Simulation summary

[r2SCAN] orthorhombic Zn2PtY [Cmcm]: bare intraband plasma frequency ħω_p = 4.69 eV, lowest bare plasma energy over all polarisations = 3.70 eV, lowest bulk plasmon energy = 4.93 eV, energy width of the transparent range above the plasmon = 0.00 eV, plasmonic figure of merit −ε′/ε″ at 633 nm = 0.54, solar absorptance at zero transmittance = 35 %
[r2SCAN] orthorhombic UPaCsO6 [Imma]: atomic volume = 19.9 Å³ per atom
[r2SCAN] monoclinic ordered K0.2Na0.8F [C2/m]: atomic volume = 13.5 Å³ per atom
[r²SCAN+U] monoclinic PuCa2LiO6 [P21/c]: saturation magnetic polarisation J_s = 0.093 T
[r2SCAN] Zr2TiIn2 [C2/m]: Fermi-level density of states = 0.46 per eV per atom
[r²SCAN+rVV10] monoclinic C2H5Cl [P21/c]: electron band mass = 3.30 m_e
[r²SCAN+U] CeInSn2Br8 [P2/m]: E_VBM − E_VBM(opposite spin) = 0.00 eV, opposite-spin conduction band edge above the CBM = 0.47 eV
[r2SCAN] tetragonal ordered Hf0.75Ti0.25Fe [P4/mmm]: CIELAB lightness L* = 77, CIE 1976 a* coordinate = 0.00, CIELAB yellow-blue coordinate b* = -2, C* (CIELAB color) = 2